Within r2SCAN on r2SCAN+rVV10 geometries, an unsupported 5-cation-layer HfO2 (111) slab cleaved from the centrosymmetric orthorhombic Pbcn phase (indexed with a = 4.9 Å, b = 5.7 Å, c = 5.2 Å, clean slab biaxially strained by +1.5%) (remark: not checked against measurements) is found to have a specific surface energy (mean of both faces, relative to the equally strained crystal) of 1.48 J/m², an energy relative to the unstrained bulk monoclinic (P21/c) phase of 562.8 meV per cation, an E_rel of the parent bulk at equal strain (ref. unstrained bulk m-phase, P21/c) of 104.5 meV per cation and a magnitude of the vacuum potential step across the slab of 0.00 eV.
a substrate-free Hf0.5Zr0.5O2 film with a thickness of 4 cation layers, cut parallel to the (101) plane of the polar Pca21 crystal (adsorbed OH⁻/H⁺ pairs at 1 per 37 Å² (anion on the positive face, cation on the negative), alternately stacked Hf and Zr planes, polar direction parallel to c) was studied in PBEsol on r2SCAN+rVV10 geometries (remark: not checked against measurements), where its specific surface energy (mean of both faces, relative to the crystal and free H2O at 0 K) equals 1.18 J/m², its total energy referenced to the bulk monoclinic (P21/c) crystal and isolated H2O molecules at T = 0 K equals 733.0 meV per cation, its relative energy of the parent bulk polymorph, referenced to bulk monoclinic P21/c equals 55.2 meV per cation and its formation energy per pair of surface charges from the clean film and H2O (negative when energetically favoured) equals -2.416 eV.
Within LDA on r2SCAN+rVV10 geometries, a substrate-free ZrO2 film with a thickness of 6 cation layers, cut parallel to the (100) plane of the polar Pca21 crystal (uncapped clean surfaces, c-axis polar) (remark: not checked against measurements) is found to have a specific surface energy (mean of both faces) of 1.74 J/m², an energy difference E − E_m (m: bulk monoclinic P21/c phase) of 505.2 meV per cation, a relative energy of the parent bulk polymorph, referenced to bulk monoclinic P21/c of 40.1 meV per cation and a magnitude of the vacuum potential step across the slab of 0.00 eV.